First-principles data

non-crystalline Ga-Zn oxide of metal composition Ga:Zn = 2:1, Zn atom (bonded to 6 O; 3.60 Å from the defect) at interstitial H (charge -1; as H on metal; nearest metals Ga at 1.5 Å, Zn at 2.4 Å, Ga at 2.5 Å, Ga at 2.9 Å and Ga at 3.3 Å)
functional: r²SCAN
remark: not checked against measurements; a learned potential made the glass; usually not the lowest form at this charge; without the cell's charged background, about 0.2 eV higher per unit of positive charge; with the core hole its sign may differ
initial-state Zn 1s core-level shift (CLS) from the mean Zn binding energy in the defect-free film: -0.27 eV
initial-state ΔBE(Zn 1s) vs. the same atom without the defect: 0.12 eV

non-crystalline Ga-Zn oxide of metal composition Ga:Zn = 1:5, Zn atom (bonded to 4 O; 3.86 Å from the defect) at an O vacancy (charge 0; the missing O was bonded to 1 Ga and 2 Zn; nearest metals Ga at 1.5 Å, Zn at 1.5 Å, Zn at 2.2 Å, Zn at 3.2 Å and Zn at 3.6 Å)
functional: r²SCAN
remark: not checked against measurements; a learned potential made the glass; with the core hole its sign may differ
initial-state Zn 1s core-level shift (CLS) from the mean Zn binding energy in the defect-free film: 0.26 eV
initial-state ΔBE(Zn 1s) vs. the same atom without the defect: -0.10 eV

amorphous In-Ga-Zn oxide (In:Ga:Zn = 5:1:3), Zn atom (bonded to 4 O; 2.95 Å from the defect) at interstitial H (charge -1; as a hydroxyl; nearest metals In at 2.3 Å, Zn at 2.5 Å, In at 2.5 Å, In at 2.7 Å and Zn at 3.0 Å)
functional: r²SCAN
remark: not checked against measurements; a learned potential made the glass; metals trap two of the electrons, and in HSE06 such forms are almost never as stable as charge +1; includes a lasting rearrangement of the glass; without the cell's charged background, about 0.2 eV higher per unit of positive charge; with the core hole its sign may differ
initial-state Zn 1s core-level shift (CLS) from the mean Zn binding energy in the defect-free film: -0.09 eV
initial-state ΔBE(Zn 1s) vs. the same atom without the defect: 0.01 eV

amorphous phase of In-Ga-Zn-O with 1:3:6 cation stoichiometry, Zn atom (neighbours O at 1.94, 1.98 and 1.98 Å; H at 1.62 Å; nearest metal Zn at 2.78 Å; 1.62 Å from the defect) at an O vacancy holding one H (charge -1; as H on metal; the missing O was bonded to 1 Ga and 3 Zn; nearest metals Zn at 1.7 Å, Ga at 1.8 Å, Zn at 2.1 Å, Zn at 2.1 Å and Ga at 3.4 Å)
functional: r²SCAN
remark: not checked against measurements; a learned potential made the glass; it may ionize in a larger cell; metals trap two of the electrons, and in HSE06 such forms are almost never as stable as charge +1; without the cell's charged background, about 0.2 eV higher per unit of positive charge; with the core hole its sign may differ
initial-state Zn 1s core-level shift (CLS) from the mean Zn binding energy in the defect-free film: 0.17 eV
initial-state ΔBE(Zn 1s) vs. the same atom without the defect: 0.18 eV

non-crystalline In-Zn oxide of metal composition In:Zn = 5:1, Zn atom (bonded to 5 O; 3.72 Å from the defect) at an O vacancy (charge +2; the missing O was bonded to 4 In; nearest metals In at 2.3 Å, In at 2.7 Å, In at 2.7 Å, In at 2.8 Å and In at 3.4 Å)
functional: r²SCAN
remark: not checked against measurements; a learned potential made the glass; without the cell's charged background, about 0.2 eV higher per unit of positive charge; with the core hole its sign may differ
initial-state Zn 1s core-level shift (CLS) from the mean Zn binding energy in the defect-free film: 0.10 eV
initial-state ΔBE(Zn 1s) vs. the same atom without the defect: -0.15 eV

amorphous phase of In-Ga-Zn-O with 5:1:6 cation stoichiometry, Zn atom (bonded to 4 O; 3.55 Å from the defect) at interstitial H (charge -1; as H on metal; nearest metals Zn at 1.7 Å, In at 1.9 Å, Zn at 2.2 Å, Zn at 3.3 Å and In at 3.5 Å)
functional: r²SCAN
remark: not checked against measurements; a learned potential made the glass; usually not the lowest form at this charge; without the cell's charged background, about 0.2 eV higher per unit of positive charge; with the core hole its sign may differ
initial-state Zn 1s core-level shift (CLS) from the mean Zn binding energy in the defect-free film: -0.24 eV
initial-state ΔBE(Zn 1s) vs. the same atom without the defect: -0.20 eV

non-crystalline Ga-Zn oxide of metal composition Ga:Zn = 1:2, Zn atom (bonded to 4 O; 3.92 Å from the defect) at an O vacancy (charge 0; the missing O was bonded to 1 Ga and 3 Zn; nearest metals Zn at 1.4 Å, Ga at 1.7 Å, Zn at 2.5 Å, Zn at 2.7 Å and Zn at 2.8 Å)
functional: r²SCAN
remark: not checked against measurements; a learned potential made the glass; with the core hole its sign may differ
initial-state Zn 1s core-level shift (CLS) from the mean Zn binding energy in the defect-free film: 0.20 eV
initial-state ΔBE(Zn 1s) vs. the same atom without the defect: 0.11 eV

non-crystalline In-Zn oxide of metal composition In:Zn = 1:5, Zn atom (bonded to 4 O; 3.06 Å from the defect) at an O vacancy (charge +2; the missing O was bonded to 1 In and 3 Zn; nearest metals Zn at 2.4 Å, Zn at 2.5 Å, Zn at 2.7 Å, Zn at 3.1 Å and In at 3.1 Å)
functional: r²SCAN
remark: not checked against measurements; a learned potential made the glass; includes a lasting rearrangement of the glass; without the cell's charged background, about 0.2 eV higher per unit of positive charge; with the core hole its sign may differ
initial-state Zn 1s core-level shift (CLS) from the mean Zn binding energy in the defect-free film: 0.13 eV
initial-state ΔBE(Zn 1s) vs. the same atom without the defect: -0.12 eV

amorphous In-Zn oxide (In:Zn = 1:3), Zn atom (bonded to 4 O; 3.95 Å from the defect) at an O vacancy holding two H (charge 0; as two H on metals; the missing O was bonded to 3 In and 1 Zn; nearest metals In at 1.7 Å, Zn at 2.3 Å, In at 2.4 Å, In at 2.7 Å and In at 3.6 Å)
functional: r²SCAN
remark: not checked against measurements; a learned potential made the glass; with the core hole its sign may differ
initial-state Zn 1s core-level shift (CLS) from the mean Zn binding energy in the defect-free film: -0.04 eV
initial-state ΔBE(Zn 1s) vs. the same atom without the defect: -0.03 eV